First-principles data

Crystal, Case, Method, Remark, Result
PF3 adsorbed on Ru(0001) precovered with 7.5 O per nm², 1.59 nm² cell, rev-vdW-DF2, -, "d_min(P–Ru), adsorbate P to surface Ru 2.26 Å; F–P bond distance in the adsorbate 1.57 Å"
PH3 on the bare RuAl(110) surface, molecularly adsorbed at 1.00 per nm², rev-vdW-DF2, "at best metastable, as a reacted form is lower in r2SCAN+rVV10", d_min(P_ads-Ru_surf) 2.30 Å